DFT results

[TASK] O vacancy close to the o-HfO₂(100)/a-Al₂O₃ heterointerface, 0.1 Å into the amorphous Al2O3 from interface 2, at a site bonded to 2 Al + 2 Hf (remark: one site in one model; a lower structure may be missing; the same calculation in HSE06 missed its lab check): effective correlation energy U (charge +1) = -0.17 eV
[DFT (r2SCAN)] interstitial O near the interface of orthorhombic Hf0.5Zr0.5O2(100) on amorphous Al2O3, 2.4 Å into the amorphous Al2O3 from interface 1, bonded to 4 Al at charge 0, bonded to 3 Al at charge -2 (remark: one site in one model; not converged with the cell's size; the same calculation in HSE06 missed its lab check): effective correlation energy U (charge -1) = -0.20 eV
[hybrid DFT (HSE06)] C interstitial (C_i) near the interface, nitrided SiO₂ on 4H-SiC polar faces, 5.9 Å into the 4H-SiC from interface 1, the Si face, (0001), of 4H-SiC against nitrided SiO2, bonded to 1 C + 2 Si at charge +2, bonded to 1 C + 3 Si at charge -2 (remark: one site in one model; this method missed its lab check): effective correlation energy U (charge +1) = 0.70 eV
[DFT (r2SCAN)] Ge on Hf's site near the interface of amorphous HfO2 on amorphous SiO2, 0.1 Å into the amorphous HfO2 from interface 2, at a site bonded to 7 O (remark: one site in one model; includes a wider rearrangement of the stack; not converged with the cell's size; the same calculation in HSE06 missed its lab check): effective correlation energy U (charge -1) = -0.84 eV
[HISS] H_i near the SiO₂/Al₀.₂₅Ga₀.₇₅N interface, both polar faces of Al₀.₂₅Ga₀.₇₅N, 1.5 Å into the amorphous SiO2 from interface 1, the metal face, (0001), of Al0.25Ga0.75N against SiO2, bonded to 1 O at charge +1, bonded to 1 Ga at charge -1 (remark: one site in one model; the H stays a proton, with its electrons on the stack's own atoms; the same calculation in HSE06 missed its lab check): effective correlation energy U (charge 0) = -1.81 eV
[TASK] interstitial O near the interface of amorphous ZrO2 on amorphous Al2O3, 1.5 Å into the amorphous Al2O3 from interface 1, bonded to 1 Al + 3 Zr at charge +2, bonded to 3 Al + 1 Zr at charge -2 (remark: one site in one model; includes a wider rearrangement of the stack; not converged with the cell's size; the same calculation in HSE06 missed its lab check): effective correlation energy U (charge -1) = -1.01 eV
[HSE06 (relaxed in HSE06)] self-trapped holes (a peroxide at charge +2) in amorphous In-Ga-Zn oxide (In:Ga:Zn = 2:3:1), mean over sites at the top of the valence band (remark: a learned potential made the glass; not checked against measurements, and a related check on crystals missed): effective correlation energy U = -0.82 eV
[hybrid DFT (HSE06)] H interstitial close to the Ge(001)/Al₂O₃ interface, 3.9 Å into the Ge from interface 1, the upper (001) face of Ge against Al2O3, bonded to 2 Ge at charge +1, bonded to 1 Ge at charge -1 (remark: one site in one model; this method missed its lab check): effective correlation energy U (charge 0) = -0.12 eV
[hybrid DFT (HSE06)] gallium interstitial close to the amorphous Al₂O₃/amorphous InGaZn₄O₇ interface, 4.6 Å into the amorphous Al2O3 from interface 2, bonded to 4 O at charge +3, bonded to 1 O at charge +1 (remark: one site in one model; includes a wider rearrangement of the stack; the defect moves or rebonds away from this site; not converged with the cell's size; its depth differs with its charge; this method missed its lab check): effective correlation energy U (charge +2) = -2.87 eV
[hybrid DFT (HSE06)] oxygen interstitial close to the amorphous Al₂O₃/amorphous InGaZnO₄ interface, 0.9 Å into the amorphous Al2O3 from interface 2, bonded to 2 O at charge +2, bonded to 3 Al at charge -2 (remark: one site in one model; not converged with the cell's size; this method missed its lab check): effective correlation energy U (charge -1) = -0.77 eV
[hybrid DFT (HSE06)] interstitial H near the interface of amorphous Al2O3 on ZnO(11-20), 0.8 Å into the ZnO from interface 1, bonded to 1 O at charge +1, bonded to 2 Zn at charge -1 (remark: one site in one model; not converged with the cell's size; its depth differs with its charge; this method missed its lab check): effective correlation energy U (charge 0) = -3.76 eV
[TASK] Ge dangling bond back-bonded to three Ge atoms near the SiO₂/Ge(001) interface, 1.0 Å into the Ge from interface 2 (remark: one site in one model; the same calculation in HSE06 failed its lab check on Si and SiC): effective correlation energy U (charge 0) = 0.54 eV
[DFT (r2SCAN)] O vacancy near the interface of SiO₂-on-Si(001) (structure model 3), 0.4 Å into the amorphous SiO2 from interface 1, at a site bonded to 2 Si (remark: one site in one model; the same calculation in HSE06 missed its lab check): effective correlation energy U (charge +1) = -2.69 eV
[HISS] extra Na atom at an interstitial site near the SiO₂/Si₃N₄ interface, 4.4 Å into the amorphous Si3N4 from interface 2, bonded to 4 N at charge +1, bonded to 4 N at charge -1 (remark: one site in one model; the same calculation in HSE06 missed its lab check): effective correlation energy U (charge 0) = -1.29 eV
[HISS] vacant N site near the interface of Si₃N₄ on both polar faces of GaN, 3.7 Å into the amorphous Si3N4 from interface 2, the N face, (000-1), of GaN against Si3N4, at a site bonded to 3 Si (remark: one site in one model; includes a wider rearrangement of the stack; the carrier is trapped on other atoms nearby; not converged with the cell's size; the same calculation in HSE06 missed its lab check): effective correlation energy U (charge +1) = -0.76 eV, effective correlation energy U (charge 0) = 0.99 eV
[TASK] interstitial O near the interface of amorphous HfO2 on amorphous InGa3Zn2O8, 2.5 Å into the amorphous HfO2 from interface 1, bonded to 2 Hf + 1 O at charge +2, bonded to 3 Hf + 1 Zn at charge -2 (remark: one site in one model; the defect moves or rebonds away from this site; its depth differs with its charge; the same calculation in HSE06 missed its lab check): effective correlation energy U (charge +1) = -0.33 eV
[TASK] hydrogen interstitial close to the amorphous Al₂O₃/amorphous Si₃N₄ interface, 0.5 Å into the amorphous Al2O3 from interface 2, bonded to 1 O at charge +1, bonded to 2 Al at charge -1 (remark: one site in one model; the H stays a proton, with its electrons on the stack's own atoms; its depth differs with its charge; the same calculation in HSE06 missed its lab check): effective correlation energy U (charge 0) = -1.62 eV
[TASK] interstitial H near the orthorhombic Hf₀.₅Zr₀.₅O₂(100)/amorphous SiO₂ interface, 6.2 Å into the orthorhombic Hf0.5Zr0.5O2 from interface 2, bonded to 1 O at charge +1, bonded to 1 Hf + 1 Zr at charge -1 (remark: one site in one model; the H stays a proton, with its electrons on the stack's own atoms; its depth differs with its charge; the same calculation in HSE06 missed its lab check): effective correlation energy U (charge 0) = -2.91 eV